hexagonal Ag1 Co7 [P-6m2]
functional: BEEF-vdW
remark: doubtful: it includes the strain energy of another functional's geometry
energy of formation: 0.21 eV per atom

cubic Ni1 Ta1 [Pm-3m]
functional: MS2
volume: 14.0 Å³ per atom

CdSnZn2O4 [Imm2]
functional: SevenNet-0+D3(BJ) (machine-learned potential)
volume: 15.1 Å³ per atom

tetragonal Br1 H4 In1 Na2 O4 [P4/nmm]
functional: GAM
calculated smallest direct gap: 3.098 eV